Computed values

## rocksalt strontium oxide, uniaxially strained by -2.4% along [111], zero transverse strain
HSE06+BSE results
refractive index at 589 nm including excitonic effects: 2.078
measured: unstrained SrO (rock-salt, Fm-3m): refractive index = 1.856 (at 656 nm)